Calculated properties

Crystal	Space group	System	Method	Result
InIr₄La₂As₃	#115	-	r2SCAN-L	N(E) within ~0.4 eV of EF 0.502 states/eV per atom
ScRhCoIn	F-43m	neutral Sc-on-Rh antisite, 32-atom cell	DFT-PBEsol	N(E) within ~0.4 eV of EF 0.492 states/eV per atom; spin polarization around the Fermi energy 1.37 %; total spin magnetic moment of the cell 0.237 μ_B; maximum site-projected spin moment 0.257 μ_B